the reaction AlH(EtCp)* → Al(EtCp)* + H* on Al/Ir-terminated IrAl(110) was studied in harmonic transition-state theory on RPBE//rev-vdW-DF2 (remark: DFT didn't follow the whole path), where its log10 of the forward rate constant in s⁻¹ (200 °C) equals 5.6, its log10 of the forward rate constant in s⁻¹ (300 °C) equals 6.9, its log10 of the forward rate constant in s⁻¹ (400 °C) equals 7.8 and its log10 of the backward rate constant in s⁻¹ (300 °C, per site at unit coverages) equals -6.1.

Within harmonic transition-state theory on RPBE//rev-vdW-DF2, cyclo[CH(SiCl2)CHCHCHCH]* → Cp(ads) + SiCl2* on the Si-terminated (111) surface of NiSi2 (remark: a much lower path may exist) is found to have a log10 of the forward rate constant in s⁻¹ (200 °C) of -1.6, a log10 of the forward rate constant in s⁻¹ (300 °C) of 1.2, a log10 of the forward rate constant in s⁻¹ (400 °C) of 3.2 and a log10 of the backward rate constant in s⁻¹ (300 °C, per site at unit coverages) of 2.1.

Within harmonic transition-state theory on rev-vdW-DF2, dissociation of adsorbed CH3CH2CH2N(CH3)CH3 into CH3CHCH2N(CH3)CH3* and H* on Al-terminated θ-CuAl2(001) (remark: this method missed its lab check on barriers) is found to have a log10 of the forward rate constant in s⁻¹ (200 °C) of 0.5, a log10 of the forward rate constant in s⁻¹ (300 °C) of 2.6, a log10 of the forward rate constant in s⁻¹ (400 °C) of 4.0, a log10 of the backward rate constant in s⁻¹ (300 °C, per site at unit coverages) of 1.9 and a log10 of the reaction probability per collision from the gas (300 °C) of -6.7.

the reaction Al(Me-amd)(CH3)2* → Al(Me-amd)(CH3)* + CH3* on Cu(111) (Me-amd: N,N'-dimethylacetamidinate) was studied in harmonic transition-state theory on rev-vdW-DF2 (remark: this method missed its lab check on barriers), where its log10 of the forward rate constant in s⁻¹ (200 °C) equals 9.5, its log10 of the forward rate constant in s⁻¹ (300 °C) equals 10.2, its log10 of the forward rate constant in s⁻¹ (400 °C) equals 10.7, its log10 of the backward rate constant in s⁻¹ (300 °C, per site at unit coverages) equals 7.2 and its log10 of the reaction probability per collision from the gas (300 °C) equals -2.5.

the reaction CCHCHCHCCHCHC* → CCHCHCHC* + CHCHC* on Rh(111) precovered with 3.0 I per nm² (1.01 nm² cell) was studied in harmonic transition-state theory on optB88-vdW//rev-vdW-DF2 (remark: the same calculation in rev-vdW-DF2 missed its lab check on clean surfaces' barriers), where its log10 of the forward rate constant in s⁻¹ (200 °C) equals 2.5, its log10 of the forward rate constant in s⁻¹ (300 °C) equals 4.6, its log10 of the forward rate constant in s⁻¹ (400 °C) equals 6.0 and its log10 of the backward rate constant in s⁻¹ (300 °C, per site at unit coverages) equals -0.6.

Within harmonic transition-state theory on optB88-vdW//rev-vdW-DF2, SiH4* → SiH3* + H* on Ru(0001) precovered with 11.8 Si/nm² (A = 1.02 nm²) (remark: the same calculation in rev-vdW-DF2 missed its lab check on clean surfaces' barriers; an adsorbed state may be short-lived; the layer has a lower arrangement that the search missed) is found to have a log10 of the forward rate constant in s⁻¹ (200 °C) of 8.8, a log10 of the forward rate constant in s⁻¹ (300 °C) of 9.3 and a log10 of the forward rate constant in s⁻¹ (400 °C) of 9.6.

the reaction Nb(N(CH3)2)5* + H* → Nb(N(CH3)2)4* + HN(CH3)2* on Si-terminated NbSi2(10-12) was studied in harmonic transition-state theory on RPBE//rev-vdW-DF2 (remark: the saddle is only one stage's, and another may be higher; DFT didn't follow the whole path), where its log10 of the forward rate constant in s⁻¹ (200 °C, per site at unit coverages) equals 7.0, its log10 of the forward rate constant in s⁻¹ (300 °C, per site at unit coverages) equals 7.9, its log10 of the forward rate constant in s⁻¹ (400 °C, per site at unit coverages) equals 8.6 and its log10 of the backward rate constant in s⁻¹ (300 °C, per site at unit coverages) equals 2.9.

Within harmonic transition-state theory on RPBE//rev-vdW-DF2, BH* + * → B* + H* on Mo(111), with * a surface site is found to have a log10 of the forward rate constant in s⁻¹ (200 °C) of 7.6, a log10 of the forward rate constant in s⁻¹ (300 °C) of 8.5, a log10 of the forward rate constant in s⁻¹ (400 °C) of 9.0 and a log10 of the backward rate constant in s⁻¹ (300 °C, per site at unit coverages) of 8.4.

Within harmonic transition-state theory on r2SCAN+rVV10//rev-vdW-DF2, the reaction Al(N(CH3)2)3* + Ti(N(CH3)2)2Cl2* → Al(N(CH3)2)3Cl* + Ti(N(CH3)2)2Cl* on Al-terminated γ-TiAl(110) (remark: the same calculation in rev-vdW-DF2 missed its lab check on barriers; the slab's lower magnetic state isn't used) is found to have a log10 of the forward rate constant in s⁻¹ (200 °C, per site at unit coverages) of -5.2, a log10 of the forward rate constant in s⁻¹ (300 °C, per site at unit coverages) of -2.0, a log10 of the forward rate constant in s⁻¹ (400 °C, per site at unit coverages) of 0.3 and a log10 of the backward rate constant in s⁻¹ (300 °C, per site at unit coverages) of -1.1.

Within harmonic transition-state theory on r2SCAN+rVV10//rev-vdW-DF2, Al–F bond cleavage in Al(N(CH3)2)F* to give Al(N(CH3)2)* and F* on Al-terminated RuAl(100) (remark: the same calculation in rev-vdW-DF2 missed its lab check on barriers) is found to have a log10 of the forward rate constant in s⁻¹ (200 °C) of 3.1, a log10 of the forward rate constant in s⁻¹ (300 °C) of 4.9, a log10 of the forward rate constant in s⁻¹ (400 °C) of 6.1 and a log10 of the backward rate constant in s⁻¹ (300 °C, per site at unit coverages) of 8.8.

the surface reaction Al(N(CH3)2)(Cp)(ads) → Al(Cp)(ads) + N(CH3)2(ads) on Al3Sc(111) with Al/Sc termination was studied in harmonic transition-state theory on r2SCAN+rVV10//rev-vdW-DF2 (remark: the same calculation in rev-vdW-DF2 missed its lab check on barriers), where its log10 of the forward rate constant in s⁻¹ (200 °C) equals 5.1, its log10 of the forward rate constant in s⁻¹ (300 °C) equals 6.6, its log10 of the forward rate constant in s⁻¹ (400 °C) equals 7.7 and its log10 of the backward rate constant in s⁻¹ (300 °C, per site at unit coverages) equals 7.5.

Within harmonic transition-state theory on r2SCAN+rVV10//rev-vdW-DF2, the reaction (CH3)3CNH2* → CH3C(CH3)CH3* + NH2* on N-terminated ε-TaN(10-11) (remark: the same calculation in rev-vdW-DF2 missed its lab check on barriers; further bonds break past the saddle) is found to have a log10 of the forward rate constant in s⁻¹ (200 °C) of 1.7, a log10 of the forward rate constant in s⁻¹ (300 °C) of 3.8, a log10 of the forward rate constant in s⁻¹ (400 °C) of 5.3, a log10 of the backward rate constant in s⁻¹ (300 °C, per site at unit coverages) of -6.7 and a log10 of the reaction probability per collision from the gas (300 °C) of 0.0.

Within harmonic transition-state theory on r2SCAN+rVV10//rev-vdW-DF2, loss of one N atom from adsorbed HCN to the surface, forming CH* and N*, on Si-terminated TiSi2 (C54) (111) (remark: the same calculation in rev-vdW-DF2 missed its lab check on barriers) is found to have a log10 of the forward rate constant in s⁻¹ (200 °C) of 1.9, a log10 of the forward rate constant in s⁻¹ (300 °C) of 3.9, a log10 of the forward rate constant in s⁻¹ (400 °C) of 5.3, a log10 of the backward rate constant in s⁻¹ (300 °C, per site at unit coverages) of -5.0 and a log10 of the reaction probability per collision from the gas (300 °C) of -0.1.

Within harmonic transition-state theory on r2SCAN+rVV10//rev-vdW-DF2, Mo(OH)Cl4* decomposition to MoOCl4* + H* over Mo/N-terminated β-Mo2N(001) (remark: the same calculation in rev-vdW-DF2 missed its lab check on barriers; may include the slab's own magnetism) is found to have a log10 of the forward rate constant in s⁻¹ (200 °C) of -1.2, a log10 of the forward rate constant in s⁻¹ (300 °C) of 1.3 and a log10 of the forward rate constant in s⁻¹ (400 °C) of 3.1.

Within harmonic transition-state theory on RPBE//rev-vdW-DF2, loss of one H atom from adsorbed (CH3)3CNH to the surface, forming (CH3)3CN* and H*, on Al-terminated Al3Ta(110) is found to have a log10 of the forward rate constant in s⁻¹ (200 °C) of 1.5, a log10 of the forward rate constant in s⁻¹ (300 °C) of 3.6, a log10 of the forward rate constant in s⁻¹ (400 °C) of 5.0 and a log10 of the backward rate constant in s⁻¹ (300 °C, per site at unit coverages) of 8.2.

*SiHCl3 → *SiHCl2 + *Cl on the Ni/Si-terminated NiSi(111) facet was studied in harmonic transition-state theory on optB88-vdW//rev-vdW-DF2 (remark: the same calculation in rev-vdW-DF2 missed its lab check on barriers; a lower path, on which other bonds change too, may exist), where its log10 of the forward rate constant in s⁻¹ (200 °C) equals 4.9, its log10 of the forward rate constant in s⁻¹ (300 °C) equals 6.2, its log10 of the forward rate constant in s⁻¹ (400 °C) equals 7.1, its log10 of the backward rate constant in s⁻¹ (300 °C, per site at unit coverages) equals -5.6 and its log10 of the reaction probability per collision from the gas (300 °C) equals -5.7.

Within harmonic transition-state theory on RPBE//rev-vdW-DF2, the elementary step SiClI3* → SiClI2* + I* on the Ni-terminated (100) surface of δ-Ni2Si (axes b < a < c) (remark: the saddle has no imaginary mode on a rigid slab; the barrier may be too low, as DFT didn't follow the whole path; the saddle is mainly another motion than the bond's breaking) is found to have a log10 of the forward rate constant in s⁻¹ (200 °C) of 12.0, a log10 of the forward rate constant in s⁻¹ (300 °C) of 12.1, a log10 of the forward rate constant in s⁻¹ (400 °C) of 12.2 and a log10 of the reaction probability per collision from the gas (300 °C) of -1.1.

Within harmonic transition-state theory on r2SCAN+rVV10//rev-vdW-DF2, the reaction Al(N(CH3)2)2(acac)* → Al(N(CH3)2)(acac)* + N(CH3)2* on Al/Ni-terminated NiAl(110) (acac: acetylacetonate) (remark: the same calculation in rev-vdW-DF2 missed its lab check on barriers) is found to have a log10 of the forward rate constant in s⁻¹ (200 °C) of 10.7, a log10 of the forward rate constant in s⁻¹ (300 °C) of 11.1, a log10 of the forward rate constant in s⁻¹ (400 °C) of 11.4, a log10 of the backward rate constant in s⁻¹ (300 °C, per site at unit coverages) of 9.0 and a log10 of the reaction probability per collision from the gas (300 °C) of 0.0.

the reaction Co(CH3N(CH2)CH2CH2N(CH3)CH3)Cl2* → CoCl2* + CH3N(CH2)CH2CH2N(CH3)CH3* on Co/Si-terminated CoSi(100) was studied in harmonic transition-state theory on RPBE//rev-vdW-DF2 (remark: no saddle, as the path falls straight to the products), where its log10 of the forward rate constant in s⁻¹ (200 °C) equals 13.0, its log10 of the forward rate constant in s⁻¹ (300 °C) equals 13.1, its log10 of the forward rate constant in s⁻¹ (400 °C) equals 13.1 and its log10 of the backward rate constant in s⁻¹ (300 °C, per site at unit coverages) equals 7.8.

Within harmonic transition-state theory on r2SCAN+rVV10//rev-vdW-DF2, the dissociation of adsorbed WHCl5 into adsorbed WCl5 and H on W(110) (remark: the same calculation in rev-vdW-DF2 missed its lab check on barriers; a pose with a barely broken bond is lower; the saddle is mainly another motion than the bond's breaking) is found to have a log10 of the forward rate constant in s⁻¹ (200 °C) of 11.7, a log10 of the forward rate constant in s⁻¹ (300 °C) of 11.9 and a log10 of the forward rate constant in s⁻¹ (400 °C) of 12.1.

Within harmonic transition-state theory on r2SCAN+rVV10//rev-vdW-DF2, the reaction chain-C6* → 2 CCC* on Si-terminated MnP-type RhSi(011) (axes b < a < c) (chain-C6: a chain of bare carbon atoms) (remark: the same calculation in rev-vdW-DF2 missed its lab check on barriers) is found to have a log10 of the forward rate constant in s⁻¹ (200 °C) of -2.7, a log10 of the forward rate constant in s⁻¹ (300 °C) of 0.0, a log10 of the forward rate constant in s⁻¹ (400 °C) of 1.9 and a log10 of the backward rate constant in s⁻¹ (300 °C, per site at unit coverages) of 8.9.

Al(iPr-amd)(C2H5)2* dissociation on Al/Co-terminated CoAl(110) (forming Al(C2H5)2* + iPr-amd*) (iPr-amd: N,N'-diisopropylacetamidinate) was studied in harmonic transition-state theory on RPBE//rev-vdW-DF2 (remark: the reactant is unbound in this method, so this means little), where its log10 of the forward rate constant in s⁻¹ (200 °C) equals 13.0, its log10 of the forward rate constant in s⁻¹ (300 °C) equals 13.1 and its log10 of the forward rate constant in s⁻¹ (400 °C) equals 13.1.

Within harmonic transition-state theory on r2SCAN+rVV10//rev-vdW-DF2, the reaction SiI3CH3* → SiI2CH3* + I* on Si-terminated ZrSi2(021) (axes c < a < b) (remark: the same calculation in rev-vdW-DF2 missed its lab check on barriers) is found to have a log10 of the forward rate constant in s⁻¹ (200 °C) of 10.9, a log10 of the forward rate constant in s⁻¹ (300 °C) of 11.2, a log10 of the forward rate constant in s⁻¹ (400 °C) of 11.4, a log10 of the backward rate constant in s⁻¹ (300 °C, per site at unit coverages) of -6.2 and a log10 of the reaction probability per collision from the gas (300 °C) of -0.3.

Within harmonic transition-state theory on r2SCAN+rVV10//rev-vdW-DF2, the reaction IrI3(a) → IrI2(a) + I(a) on IrSi(011), Si termination, b < a < c axis convention (remark: the same calculation in rev-vdW-DF2 missed its lab check on barriers) is found to have a log10 of the forward rate constant in s⁻¹ (200 °C) of 8.5, a log10 of the forward rate constant in s⁻¹ (300 °C) of 9.1, a log10 of the forward rate constant in s⁻¹ (400 °C) of 9.6 and a log10 of the backward rate constant in s⁻¹ (300 °C, per site at unit coverages) of 5.0.

Within harmonic transition-state theory on rev-vdW-DF2, the reaction Sc(CH3NC(CH3)NCH2)* → Sc* + CH3NC(CH3)NCH2* on Sc/Si-terminated ScSi(010) (axes c < a < b) (remark: this method missed its lab check on barriers; the program warned about an electronic state) is found to have a log10 of the forward rate constant in s⁻¹ (200 °C) of -4.8, a log10 of the forward rate constant in s⁻¹ (300 °C) of -1.7, a log10 of the forward rate constant in s⁻¹ (400 °C) of 0.4 and a log10 of the backward rate constant in s⁻¹ (300 °C, per site at unit coverages) of 9.5.

*AlI3 → *AlI2 + *I on the Al/Rh-terminated RhAl(110) facet was studied in harmonic transition-state theory on optB88-vdW//rev-vdW-DF2 (remark: the same calculation in rev-vdW-DF2 missed its lab check on barriers; it probably has a faster way to split; no saddle, as the path falls straight to the products), where its log10 of the forward rate constant in s⁻¹ (200 °C) equals 12.9, its log10 of the forward rate constant in s⁻¹ (300 °C) equals 12.8, its log10 of the forward rate constant in s⁻¹ (400 °C) equals 12.6 and its log10 of the reaction probability per collision from the gas (300 °C) equals 0.0.

Within harmonic transition-state theory on rev-vdW-DF2, F loss from SiF3CH3* to give SiF2CH3* and F* on the Si-terminated (112) facet of tetragonal-phase MoSi2 already covered by 14.5 F adatoms per nm² (A = 1.24 nm²) (remark: this method missed its lab check on clean surfaces' barriers; the surface itself rearranges; the layer rearranges into a lower form than its reference; an adsorbed state may be short-lived; the layer has a lower arrangement that the search missed; counts from the reactant's rearranged layer; the top may be too high, as its layer is in a higher form than the reactant's; may include a further rebuilding of the surface) is found to have a log10 of the forward rate constant in s⁻¹ (200 °C) of -14.7, a log10 of the forward rate constant in s⁻¹ (300 °C) of -10.0 and a log10 of the forward rate constant in s⁻¹ (400 °C) of -6.8.

the reaction Ru(cyclo[CCHCHCHCH])* → Ru* + cyclo[CCHCHCHCH]* on Ru/Si-terminated CsCl-type RuSi(110) was studied in harmonic transition-state theory on optB88-vdW//rev-vdW-DF2 (remark: the same calculation in rev-vdW-DF2 missed its lab check on barriers; no saddle, and the path may rise further), where its log10 of the forward rate constant in s⁻¹ (200 °C) equals -3.2, its log10 of the forward rate constant in s⁻¹ (300 °C) equals -0.3, its log10 of the forward rate constant in s⁻¹ (400 °C) equals 1.8 and its log10 of the backward rate constant in s⁻¹ (300 °C, per site at unit coverages) equals 9.0.

SiHCl(a) → SiCl(a) + H(a) on the Si-terminated (112) face of the tetragonal polymorph of WSi2 was studied in harmonic transition-state theory on rev-vdW-DF2 (remark: this method missed its lab check on barriers; the barrier may be too low, as DFT didn't follow the whole path), where its log10 of the forward rate constant in s⁻¹ (200 °C) equals 6.9, its log10 of the forward rate constant in s⁻¹ (300 °C) equals 7.9, its log10 of the forward rate constant in s⁻¹ (400 °C) equals 8.7 and its log10 of the backward rate constant in s⁻¹ (300 °C, per site at unit coverages) equals 6.6.

the conversion of adsorbed CH2CH(CH2)O and adsorbed oxygen into adsorbed CH2CH(CH)O and adsorbed OH on Ir(111) was studied in harmonic transition-state theory on r2SCAN+rVV10//rev-vdW-DF2 (remark: the same calculation in rev-vdW-DF2 missed its lab check on barriers), where its log10 of the forward rate constant in s⁻¹ (200 °C, per site at unit coverages) equals -0.4, its log10 of the forward rate constant in s⁻¹ (300 °C, per site at unit coverages) equals 2.0, its log10 of the forward rate constant in s⁻¹ (400 °C, per site at unit coverages) equals 3.6 and its log10 of the backward rate constant in s⁻¹ (300 °C, per site at unit coverages) equals 7.4.

the surface reaction SiHBr2(a) → SiBr2(a) + H(a) on the Si termination of TiSi(210) (unit cell axes b < c < a) was studied in harmonic transition-state theory on RPBE//rev-vdW-DF2, where its log10 of the forward rate constant in s⁻¹ (200 °C) equals 8.9, its log10 of the forward rate constant in s⁻¹ (300 °C) equals 9.6, its log10 of the forward rate constant in s⁻¹ (400 °C) equals 10.2 and its log10 of the backward rate constant in s⁻¹ (300 °C, per site at unit coverages) equals 10.9.